DFT results

CdAg₄Ge₂S₇ (Cc, #9), point defect Alᵢ by the study of a defect (r2SCAN, against HSE06's band edges) -> energy of formation of the defect with the Fermi energy at the gap centre, in the growth limit that favours it 2.70 eV, ΔEf of the interstitial (EF at mid-gap, μ of the pure element) 0.24 eV
Sc₂PTe (R-3m, #166), (10-17) facet by r2SCAN+rVV10 -> E_vac − EF 3.9 eV
Bi24RuAs7S48 (P1) by HSE06 -> calculated minimum direct band gap 1.28 eV
PtZn₃Cd₈Te₁₂ (P1, #1) by r2SCANh -> volume per atom 33 Å³/atom
Fe2Ge3O8 (C2/m) by HSE06 -> volume per atom 11 Å³/atom
SnRh₇ (Fm-3m, #225) by r²SCAN -> calculated band gap Eg 0.0 eV
MgTeO₄ (P2₁/c, #14) by r2SCAN+rVV10 -> average surface energy of the equilibrium crystal shape 1.50 J m-2, area fraction of the dominant facet family in the Wulff shape 35 %, flatness of the equilibrium crystal habit 1.02, elongation ratio of the Wulff shape 1.41, equilibrium morphology sphericity 0.92, energy of formation for a particle 5 nanometres in size -1.708 eV per atom
LaRh3Be2 (P6/mmm) by r²SCAN -> density 8.79 g/cm^3, cohesive energy of the solid 5.34 eV per atom, DOS at the Fermi level 0.424 per eV per atom
Pr2Cu2Sn3 (Cmcm) by r2SCAN+rVV10 -> density 7.82 g/cm^3, energy relative to the most stable decomposition products 19 meV atom⁻¹, DOS at the Fermi level 0.21 per eV per atom
post-perovskite IrNaO₃, (010) facet by PBEsol -> surface energy γ 0.7 J m-2
GaV₃C (Cmcm, #63), isolated Mn solute atom by r²SCAN -> solution energy of Mn relative to its pure element 0.42 eV, heat of solution of manganese at its solubility limit 0.71 eV, Mn impurity relaxation volume Ω_rel 0.9 Å³
TiSmO₃Cl (C2/m, #12) by r²SCAN (remark: 4f moments left out) -> net spin moment 0.0 μB per atom
W3MoSe8 (P-6m2), C on Se's site by the study of a defect (r2SCAN+rVV10, against HSE06's band edges) -> energy of formation of the defect with the Fermi energy at the gap centre, in the growth limit that favours it 2.46 eV
Bi2Ge2S5 (P-3m1) by r2SCAN+D4 -> calculated band gap Eg 0.8 eV
LaPt2Zn9 (I41/amd), (210) surface by the study of adsorption in HSE06+D4 (starting from r2SCAN's structures) -> E_ads of OH (HSE06+D4) -1.18 eV, energy change on chlorine adsorption using the HSE06 hybrid functional with Grimme's D4 dispersion -1.98 eV, ΔΔE_ads(Cl − OH) with the D4-corrected HSE06 hybrid functional -0.81 eV
Bi₂TlCa (P4/mmm, #123) by r²SCAN -> volume per atom 30 Å³/atom